Computed values

Compound	Space group	System	Theory	Remark	Result
Ge1 In1 Te2	P4/mmm	-	HSE06 hybrid DFT	doubtful: it includes the strain energy of another functional's geometry	heat of formation -0.16 eV per atom
Al1 Ga1 P2	P3m1	ε_biax = +1% in the (0001) plane	DFT (PBEsol)	-	unit-cell edge length a 3.884 angstrom; c lattice constant 6.305 angstrom; crystallographic density Dx 3.198 g cm⁻³; ⟨dNN⟩ 2.371 angstrom; distance from gallium to the closest atom in its first coordination shell 2.368 angstrom; distance from gallium to the furthest atom in its first coordination sphere 2.376 angstrom